First-principles data

Q: What does optB88-vdW//rev-vdW-DF2 give for the reaction Zr(N(CH3)2)3Cp(g) + 5/2 [AlCl3]2(g) + 15/2 H2(g) → ZrAl3(s) + 2 AlHCl2(g) + 3 CH3NCH2(g) + 5/2 C2H4(g) + 11 HCl(g) (remark: this method missed its lab check, putting depositions too far uphill)?
A: The electronic reaction energy is 19.98 eV, the reaction free energy with each gas at 1 bar (200 °C) is 13.74 eV, the reaction free energy with each gas at 1 bar (300 °C) is 12.50 eV and the reaction free energy with each gas at 1 bar (400 °C) is 11.29 eV.